Calculated properties

| Crystal | Space group | System | Method | Strain energy E_s [meV per atom] | avg. in-plane stress (+ = tension) [GPa] |
|---|---|---|---|---|---|
| Sc2Ge2Se2S3 | P3m1 | (0001) biaxial strain, ε = +0.5% | DFT-LDA | 0.428 | 0.669 |